First-principles data

SevenNet-0 (machine-learned potential) gives willemite-II silicon nitride a ΔE relative to P63/m of 96.06 meV per atom.